First-principles data

When InAgO (space group F-43m, cubic) is calculated with SevenNet-0 (machine-learned potential), the formation energy per atom is -0.1 eV atom⁻¹. We ran TPSS on MgZrO3 (space group Pm-3m, cubic) and found that its average electron effective mass is 0.24 m0. When In3AlAs4 (space group Pmmm, orthorhombic) is calculated with DFT (LDA), the DOS within ~0.2 eV of EF is 0.361 states/eV per atom. When Pt5PdGe2Si (space group Amm2, orthorhombic) (under 9 GPa pressure) is calculated with DFT (LDA), the DOS within ~0.2 eV of EF is 0.217 states/eV per atom. When Na2PtO2 (space group Immm, orthorhombic) (+2.4% biaxial strain in (001), no Poisson relaxation) is calculated with PET-OMAD-S (machine-learned potential) (remark: without LO-TO splitting), the maximum zone-center phonon frequency (no LO-TO splitting) is 544 cm⁻¹. When Pb3ZrO5 (space group I4/mcm, tetragonal) is calculated with WC (remark: doubtful: it includes the strain energy of another functional's geometry), the formation energy per atom is -1.8 eV atom⁻¹. When rock-salt BaO is calculated with DFT-PBE, the calculated minimum direct energy gap is 2.096 eV. When it is measured, the smallest direct gap is 3.98 eV (NaCl type, single crystal, 2 K, direct gap at X point). We ran DFT-PBEsol on TaMn2B6 (space group P6/mmm) (on the lattice of TaMo2B6) and found that its DOS within ~0.2 eV of EF is 0.437 states/eV per atom, its spin polarisation near the Fermi level is 5.55 % and its maximum spin magnetic moment on a single atom is 2.355 μB. When Pb2HfRuO6 (space group P4/mmm, tetragonal) is calculated with optB88-vdW, the net magnetization is 0.1 Bohr magnetons per atom. When MgTi2P2O10 (space group P2_1/c, monoclinic) (+1.5% [010]/[100] shear strain) is calculated with DFT-PBEsol (remark: doubtful), the average electron effective mass is 3.25 m0. We ran DFT-PBEsol on WTiO4 (space group Cmmm) (-0.5% uniaxial strain along [001]) and found that its maximum first-shell Ti–neighbour separation r_max is 1.995 angstrom and its average strain perpendicular to the loading direction is 0.158 %. We ran revTPSS on TaNbVN3 (space group P-6) (-3% biaxial strain in the (0001) plane) (remark: doubtful: the k-mesh, or the interpolation on it, may be too coarse) and found that its DOS within ~0.2 eV of EF is 0.202 states/eV per atom. We ran DFT (LDA) on SnSiC2 (space group P3m1, trigonal) (remark: without LO-TO splitting) and found that its maximum zone-center phonon frequency (no LO-TO splitting) is 853 cm⁻¹. When 1T-VS2 (space group P-3m1, trigonal) (lattice parameters set to TiS2 values) is calculated with rev-vdW-DF2, the elastic stiffness coefficient c12 is 0.07 GPa, the elastic stiffness coefficient c13 is 7.45 GPa, the elastic stiffness coefficient c33 is 24.93 GPa, the elastic stiffness coefficient c44 is 15.96 GPa, the maximum spin magnetic moment on a single atom is 1.022 μB and the polycrystalline Poisson's ratio ν (Hill average) is 0.108. When MgMnSeTe (space group Pm, monoclinic) is calculated with PET-OMat-S (machine-learned potential), the formation energy per atom is -0.6 eV atom⁻¹. When VNBr (space group Cmmm, orthorhombic) (under 6 GPa pressure) is calculated with DFT-PBE, the calculated Eg is 0.0 eV. When a two-dimensional (2D) nanosheet of Hf3ZrSe7Te (both in-plane lattice constants changed by +4.8%) is calculated with DFT-PBEsol, the strain energy per atom is 39.49 meV/atom and the average in-plane stress σ2D (+ tensile, − compressive) is 3.107 N/m. When Zr3Ge3N8 (space group R3, rhombohedral) (biaxially strained by +1% in the (0001) plane) is calculated with DFT-r2SCAN, the unit-cell edge length a is 9.598 angstrom, the length of lattice vector c is 6.844 angstrom, the calculated density is 5.507 g cm⁻³, the average distance from each atom to its closest neighbor is 1.893 angstrom, the distance from zirconium to the closest atom in its first coordination shell is 2.009 angstrom and the maximum first-shell Zr–neighbour separation r_max is 2.195 angstrom. When A15 V3Ga (opposite spins on successive (111) layers) is calculated with DFT-PBE, the net magnetization is 0.0 Bohr magnetons per atom. We ran rev-vdW-DF2 on Ge2Ti2Te5 (space group P-3m1) (+1% uniaxial strain along [11-20]) and found that its atomic volume is 26 Å³/atom. We ran DFT-r2SCAN on Cs2ZrBr3I3 (space group R3m, rhombohedral) and found that its unit-cell edge length a is 8.161 angstrom, its length of lattice vector c is 19.66 angstrom, its calculated density is 4.294 g cm⁻³ and its average distance from each atom to its closest neighbor is 3.025 angstrom. We ran DFT-PBE on a sheet of GeSe (-1% biaxial strain in its plane) (remark: without LO-TO splitting) and found that its maximum zone-center phonon frequency (no LO-TO splitting) is 228 cm⁻¹. When Hf2Co3Pt3B2 (space group P4mm, tetragonal) is calculated with DFT-PBE, the net magnetization is 0.1 Bohr magnetons per atom. We ran GFN1-xTB (tight binding) on diamond-cubic Ge (space group Fd-3m) and found that its isotropic shear modulus μ (Hill approximation) is 33.27 GPa, its E_VRH is 86.06 GPa, its elastic stiffness coefficient c11 is 104.4 GPa, its elastic stiffness coefficient c12 is 51.96 GPa, its elastic stiffness coefficient c44 is 39.01 GPa and its polycrystalline Poisson's ratio ν (Hill average) is 0.293. When Ge (Fd-3m) is measured, the shear modulus is 54.5 GPa (isotropic aggregate from single-crystal data), the Young's modulus is 132 GPa, the C11 is 129 GPa (single crystal, 300 K), the C12 is 48.26 GPa (diamond, single crystal, 298 K, adiabatic), the C44 is 68 GPa (cubic) and the Poisson's ratio is 0.278 (close to -s12/s11, cube-axis value). When Cs2LiIrC6N6 (space group Fm-3m, cubic) (biaxially strained by +2.4% in the (001) plane) is calculated with HSE06@PBE, the calculated Eg is 6.5 eV. When LiCaGaP2 (space group I-4m2, tetragonal) is calculated with RPBE, the hole effective mass mh* harmonically averaged over directions is 0.404 m0. We ran DFT-PBE on NiTiO3 (space group R3c, rhombohedral) (biaxially strained by -2% in the (0001) plane) and found that its maximum spin magnetic moment on a single atom is 1.401 μB, its strain energy per atom is 7.891 meV/atom and its average in-plane stress (tensile positive) is -5.996 GPa. Experiment gives unstrained NiTiO3 (R-3) an ordered moment of 2.3 μB (for Ni, neutron diffraction). We ran DFT-PBEsol on Ta3Si3C5 (space group Cm) (+2% biaxial strain in the (001) plane) and found that its DOS within ~0.4 eV of EF is 0.214 states/eV per atom, its strain energy per atom is 13.92 meV/atom and its average in-plane stress (tensile positive) is 10.13 GPa. When Sn4Ge7Si (space group P3m1) (+2.25% shear strain between [0001] and [11-20]) is calculated with GFN1-xTB (tight binding), the strain energy per atom is 0.744 meV/atom and the tangential stress is 0.402 GPa. When InAlPSb (space group P3m1, trigonal) is calculated with PBE+D3(BJ) (remark: without LO-TO splitting), the maximum zone-center phonon frequency (no LO-TO splitting) is 411 cm⁻¹. We ran DFT-r2SCAN on Ni3Sn4 (space group C2/m, monoclinic) and found that its DOS within ~0.2 eV of EF is 0.377 states/eV per atom. When Pb3ZrTi2O9 (space group Pmm2, orthorhombic) (biaxially strained by -0.8% in the (001) plane) is calculated with DFT-PBE, the unit-cell edge length a is 3.915 angstrom, the b is 11.66 angstrom, the length of lattice vector c is 4.763 angstrom, the calculated density is 7.275 g cm⁻³, the average distance from each atom to its closest neighbor is 2.018 angstrom and the distance from oxygen to the closest atom in its first coordination shell is 1.742 angstrom.